Within r2SCAN+rVV10, the (010) surface of Sr2NbN3 (C2/c) is found to have a surface energy of 0.91 J/m².

Within r²SCAN, a (0001) slab of hexagonal NaHgIn (P-6m2) is found to have a surface energy of 0.37 J/m².